| Compound | Space group | Theory | Incompressibility [GPa] | experimental value |
|---|---|---|---|---|
| Be3ZnSSe3 | R3m | MACE-MPA-0+D3(BJ) (machine-learned potential) | 88 | - |
| Ta2VC3 | P-3m1 | GGA-PBE | 310 | - |
| 3C-SiC | - | DFT-LDA | 231 | bulk modulus 224 GPa (β (cubic)) |
| Zr2SnSiO8 | P-1 | GGA-PBEsol | 214 | - |
| zinc-blende SiGe | F-43m | DFT-LDA | 81 | - |
| Rb2Au2IBr5 | P1 | GGA-PBEsol | 15 | - |
| B2 LiMg | Pm-3m | PET-OMAD-S (machine-learned potential) | 25 | - |
| TaNbP2 | Pmm2 | MACE-MPA-0 (machine-learned potential) | 209 | - |